Calculated properties

Compound  Space group  Case  Functional  Remark  Result
Mg3TiZn8  P3m1, trigonal  substitutional Sn impurity at the Mg site (Sn_Mg) (next to 4 Mg and 12 Zn), 1 out of 9  MS1  -  electronic density of states near the Fermi level (within about 0.4 eV) 0.470 states/eV per atom
KAgReBr5Cl  P1, triclinic  -  DFT (PBEsol)  -  maximum local spin moment 2.082 μ_B; mixing enthalpy with respect to P312 KAgReCl6 and P312 KAgReBr6 -1.528 meV per atom
TiCoCuAl  F-43m, cubic  -  TASK  -  electronic density of states near the Fermi level (within about 0.4 eV) 0.687 states/eV per atom
Th5Pb3  P63/mcm, hexagonal  substitutional Y impurity at the Th site (Y_Th) (8-fold site), 1 out of 20  DFT (PBEsol)  -  electronic density of states near the Fermi level (within about 0.4 eV) 0.970 states/eV per atom
AuGaSe2  P42/m, tetragonal  (101) face, 17.6 Å slab  r2SCAN+SOC  doubtful: it includes the strain energy of another functional's geometry  surface energy 0.26 J m⁻²
Ti6Fe4AlIn  I4/mmm, tetragonal  -  DFT (r2SCAN)  -  atomic volume 14.4 Å³/atom
Nb5In  P4/mmm  (110) surface, 4.8 Å film  hybrid DFT (HSE06)  -  calculated bandgap energy 0.00 eV
lanthanum diarsenide (LaAs2)  P21/c, monoclinic  (001) face, 15.2 Å slab  DFT (PBEsol)  -  electron affinity (EA) 3.45 eV
Sc4PSe2S  P2/m, monoclinic  -  DFT (r2SCAN)  -  electronic density of states near the Fermi level (within about 0.4 eV) 0.452 states/eV per atom
CaLaAsSe  R3m, rhombohedral  neutral vacant Se site (Va_Se), pure-element reservoirs, 28-atom supercell  DFT (r2SCAN)  -  E_form 4.97 eV
LiGeBiTe3  P3m1, trigonal  (11-20) face, 6.4 Å slab  vdW-DF3-opt2  -  electron affinity (EA) 4.36 eV
Pb3CdS2Se2  R-3m, rhombohedral  (11-20) face, 10.4 Å slab  r2SCAN+SOC  -  electron affinity (EA) 4.41 eV